Calculated properties

We ran r²SCAN on the ZrIn$_2$Ga (100) surface (I4/mmm) (thickness t = 4.1 Å) and found that its surface formation energy is 1.31 J m-2.

We ran LDA on the neutral C$_\text{i}$ defect in Ca$_2$Cu$_4$ZnGe$_3$ (P$\bar{4}$m2) (periodic cell with 30 atoms) and found that its N(E) within ~0.4 eV of E$_F$ is 0.369 states/eV per atom.

We ran DD-r2SCANH on the Sn$_\text{Zr}$ defect in zirconia (Pca2$_1$) (1 of 8 replaced) and found that its calculated largest spacing between adjacent energy levels near the Fermi level is 6.176 eV and its calculated energy of the lowest unoccupied state relative to the highest occupied state is 6.176 eV. Experiment gives undoped ZrO2 (phase not stated) a band gap of 5.6 eV.

We ran r²SCAN on a phosphorus substitutional on mercury in tetragonal copper mercury tin telluride (Cu₂HgSnTe₄) (#121) (1 out of 4) and found that its a-axis lattice constant is 6.281 Å, its unit cell dimension c is 12.26 Å, its average bond length at the dopant site (4 nearest neighbors) is 2.749 Å and its relative change in volume per atom is -0.179 %.

We ran vdW-DF-cx on the Cl$_\text{S}$ defect in a sheet of Cu$_2$VS$_4$ (1 of 16 replaced) (remark: doubtful: the smearing may have much effect on the result) and found that its total spin magnetic moment of the cell is 0.006 Bohr magnetons and its maximum spin magnetic moment on a single atom is 0.001 Bohr magnetons.

When the (11-20) surface of VCoSi (R-3m) (7.5 Å film) is calculated with r²SCAN (remark: doubtful), the maximum spin magnetic moment on a single atom is 2.089 Bohr magnetons.

When CsGaP (Immm) is calculated with GGA-PBEsol, the compression modulus is 23 GPa.

We ran GGA-PBEsol on Mg$_6$S$_5$Se (C2/m) and found that its compression modulus is 75 GPa.

We ran LDA on a two-dimensional (2D) nanosheet of Y$_2$OBr$_2$ (C2/m) (2 layers thick) and found that its calculated band gap is 0.00 eV.

We ran r2SCAN+D4 on SrIn2I4 (C2/m) and found that its atomic volume is 42.9 Å3/atom.

We ran PET-OMAD-S (machine-learned potential) on VMo$_3$Ge$_8$ (Immm) and found that its Voigt–Reuss–Hill shear modulus is 120.8 GPa, its Hill-averaged Young's modulus is 290.2 GPa, its Γ-point frequency of the computational cell's topmost phonon branch is 263.2 1/cm, its mixing energy relative to MoGe$_2$ and VGe$_2$ in the I4/mmm structure is -0.871 meV/atom, its ν$_H$ is 0.201 and its speed of sound (longitudinal, polycrystalline) is 6.100 km/s.

We ran r²SCAN on Cr substituting for Ge in diamond-cubic Ge (Fd-3m) (1 in 54) (remark: doubtful: the moment doesn't fit the electron count, so bands are partly filled on this k-mesh) and found that its total spin magnetic moment of the cell is 2.212 Bohr magnetons and its maximum spin magnetic moment on a single atom is 2.932 Bohr magnetons.

We ran GGA-PBEsol on MgPt$_2$Ga (Fmmm) and found that its Debye temperature Θ$_D$ from the average sound velocity is 309.6 K.

We ran r²SCAN on FrNa$_2$AsS$_4$ (I$\bar{4}$2m) and found that its formation energy is -0.96 eV/atom.

When the MgBe$_2$P$_2$ (11$\bar{2}$0) surface (P$\bar{3}$m1) (thickness t = 9.1 Å) is calculated with WC, the calculated band gap is 1.13 eV.

When the NbMnIrAl (110) surface (F$\bar{4}$3m) (thickness t = 10.7 Å) is calculated with GGA-PBEsol, the total magnetic moment per atom is 0.33 μ_B/atom.

When CaSb$_2$F$_{12}$ (P$\bar{1}$) is calculated with rVV10, the formation energy is -2.68 eV/atom.

When a two-dimensional (2D) nanosheet of WMo$_2$Se$_3$Te$_3$ (Cm) (layer number N = 1) is calculated with vdW-DF-cx, the hole effective mass m$_h$* harmonically averaged over directions is 0.636 m₀.

We ran HSE on a (001)-cut slab of NiGaO$_3$ (~9 Å slab cut parallel to {0001} of the hexagonal parent structure, with Sc occupying the outermost Ga sites) and found that its calculated band gap is 1.98 eV.

We ran optB88-vdW on a (010) film of HfAuN (about 10 Å thick (on the ordered crystal's own axes), with Cu for the outermost Au) (remark: doubtful) and found that its work function Φ is 3.78 eV.

When a neutral H interstitial in Ga5NPAs3 (Cm) (30-atom cell) is calculated with r²SCAN, the maximum change in position of a host atom is 0.538 Å.

When the Pt$_\text{Au}$ defect in CoAuSn$_6$ (R$\bar{3}$) (1 of 4 replaced) is calculated with HSE (remark: doubtful), the energy of substitution is -0.72 eV.

When the neutral V$_\text{Bi}$ defect in Hf$_3$Zr$_3$GaBi$_2$ (P$\bar{6}$2m) (periodic cell with 27 atoms) is calculated with r²SCAN, the mean radial shift ⟨Δr⟩ of the defect's first neighbours (negative if inward) is -0.045 Å and the maximum change in position of a host atom is 0.132 Å.

We ran GGA-PBEsol on the neutral Vac$_\text{V}$ defect in a sheet of HfVS$_2$Se$_2$ (36-atom supercell, referenced to the pure elements) and found that its formation enthalpy is 3.96 eV.

When the neutral Sc$_\text{Al}$ defect (site 2 of 2) in ScInAlN$_3$ (P3m1) (36-atom supercell, referenced to the pure elements) is calculated with vdW-DF-cx (remark: doubtful: it includes the strain energy of another functional's geometry), the formation enthalpy is -1.36 eV.

We ran HSE on HfZrO (P3m1) and found that its atomic volume is 15.6 Å3/atom.

We ran GGA-PBEsol on Y3Ru3Zn8 (C2/m) and found that its a-axis lattice constant is 13.14 Å, its unit-cell parameter b is 8.940 Å and its unit cell dimension c is 4.226 Å.

We ran r²SCAN on the Ti$_3$FeRh$_2$ (110) surface (P4/mmm) (thickness t = 6.2 Å) and found that its surface formation energy is 2.26 J m-2.

We ran HSE on the Ca$_2$AgIn (001) surface (Pmma) (thickness t = 10.5 Å) and found that its work function Φ is 3.40 eV.

We ran HSE on Zr$_2$CoNiSb$_2$ (I$\bar{4}$2d) (remark: doubtful: it includes the strain energy of another functional's geometry) and found that its formation energy is -0.74 eV/atom.

When the I$_\text{Te}$ defect in ordered Hf$_{0.5}$Ti$_{0.5}$Se$_{1.5}$Te$_{0.5}$ (P3m1) (1 of 4 replaced) is calculated with r2SCAN+D3(BJ), the a-axis lattice constant is 3.701 Å, the unit cell dimension c is 12.53 Å, the average bond length at the dopant site (3 nearest neighbors) is 2.919 Å and the relative change in volume per atom is 0.123 %.

When W2TiMoSe8 (Cm) is calculated with vdW-DF-C09, the N(E) within ~0.4 eV of E$_F$ is 0.331 states/eV per atom.